Computed values

VASP (PBEsol with hybrid band edges) gives GaAs–AlAs alloy (40% AlAs) doped with Mg to 10^15.5 cm⁻³ and grown at 550 °C at anion share 0.42 (remark: an upper limit) a log10 of the compensating charge density in e/cm³ of 12.